According to r²SCAN, hexagonal AgPbY [P-62m] has a nearest neighbours (Ag–Pb) of 2.89 Å and a nearest neighbours (Y–Pb) of 3.18 Å.